Computed values

| Formula | Symmetry | Functional | Remark | top zone-centre optical mode [cm-1] |
|---|---|---|---|---|
| CsLiCdS2 | #156 | PET-MAD-S 1.6 (machine-learned potential) | without LO-TO splitting | 320 |